DFT results

We ran MACE-MPA-0 (machine-learned potential) on Ba₂RuGaO₆ (#225) (remark: not the ground state) and found that its compression modulus is 138 GPa. When NaLi₂N (#119) is calculated with MACE-MPA-0 (machine-learned potential), the compression modulus is 28 GPa. We ran DFT (PBEsol) on Al₃GaAsSb₃ (#25) and found that its compression modulus is 56 GPa. When Sn4Si3Ge (Cm) is calculated with PET-MAD-S 1.6 (machine-learned potential), the compression modulus is 56 GPa. When MgZn₄Se₃Te₂ (#160) is calculated with DFT (PBEsol), the compression modulus is 54 GPa. When SrCuYSe3 (P21/m) is calculated with PET-OMAD-S+D3(BJ) (machine-learned potential), the compression modulus is 55 GPa. When CsKS (R-3m) is calculated with DFT (PBEsol), the compression modulus is 17 GPa. When Mg₃NBi (#221) is calculated with r2SCAN meta-GGA, the compression modulus is 82 GPa.